compound & symmetry & case & method & remark & result \\
\hline
MnRhIn$_{2}$ & Fm-3m & 3 GPa & r2SCAN & - & mean density of states in a window of roughly ±0.2 eV centred on E$_{F}$ 0.341 states/eV per atom; ⟨v$_{F}$⟩ 6.957 10⁵ m/s; spin polarization P close to the Fermi level -6.66 %; maximum site-projected spin moment 3.973 μB \\
RuSi$_{2}$ & Fm-3m & - & PBE & - & mean density of states in a window of roughly ±0.2 eV centred on E$_{F}$ 0.759 states/eV per atom; ⟨v$_{F}$⟩ 5.613 10⁵ m/s \\
YLi$_{2}$B$_{2}$C & I4/mmm & in the unit cell of YNi$_{2}$B$_{2}$C & AM05 & - & mean density of states in a window of roughly ±0.2 eV centred on E$_{F}$ 0.295 states/eV per atom \\
GaSe (gallium selenide) & P6$_{3}$/mmc & - & MS2 & - & mean density of states in a window of roughly ±0.2 eV centred on E$_{F}$ 0.295 states/eV per atom \\
PdIr$_{3}$GeSi$_{3}$ & Pm & in the unit cell of PdNi$_{3}$GeSi$_{3}$ & PBE & - & mean density of states in a window of roughly ±0.2 eV centred on E$_{F}$ 0.298 states/eV per atom \\
Ba$_{2}$TiVO$_{6}$ & P4/mmm & - & r2SCAN & - & mean density of states in a window of roughly ±0.2 eV centred on E$_{F}$ 0.187 states/eV per atom; spin polarization P close to the Fermi level 99.95 %; maximum site-projected spin moment 1.031 μB \\
AlGa & P4/mmm & at 4 GPa & LDA & doubtful & mean density of states in a window of roughly ±0.2 eV centred on E$_{F}$ 0.352 states/eV per atom \\
TiHf$_{2}$NbC$_{4}$ & C2/m & -0.8% equibiaxial strain in (100) & r2SCAN & - & mean density of states in a window of roughly ±0.2 eV centred on E$_{F}$ 0.206 states/eV per atom; elastic strain energy 2.765 meV atom⁻¹; avg. in-plane stress (+ = tension) -4.872 GPa \\